| compound | space group | system | experiment | functional | remark | surface energy γ [J/m²] |
|---|---|---|---|---|---|---|
| SrMg2Sb2 (20-21) surface | P-3m1 | - | - | DFT-r2SCAN | - | 0.6 |
| Y3SnSe2 (131) surface | C2/m | - | - | DFT-r2SCAN | - | 0.6 |
| NbBrCl4 | P-1 | (100) surface | - | r²SCAN+rVV10 | - | 0.1 |
| Mn2Fe5Al (10-17) surface | R-3m | - | - | DFT-r2SCAN | - | 2.0 |
| NdCu4Ag (110) surface | F-43m | - | - | DFT-r2SCAN | - | 1.5 |
| Nb2PtAl3 (10-11) surface | P6_3/mmc | - | - | r²SCAN+rVV10 | - | 2.6 |
| ScWN3 | C2/c | (010) surface | - | DFT-r2SCAN | - | 1.4 |
| white tin (Sn) | - | (112) surface | Sn (I41/amd): mean surface energy 0.685 J/m² (at the melting point) | r²SCAN+rVV10 | perhaps lowered by a distortion | 0.6 |